Simulation summary

[SevenNet-l3i5 (machine-learned potential)] CoRh2Pt (I-4m2): cell volume per atom = 13.9 Å³/atom
[HSE12s] LuIrSi3 (I4mm): cell volume per atom = 16.5 Å³/atom
[r2SCAN+SOC] Tl4H3F (I4/mmm): cell volume per atom = 19.6 Å³/atom
[r2SCAN+D3(BJ)-ATM] YSn (Cmcm): cell volume per atom = 27.2 Å³/atom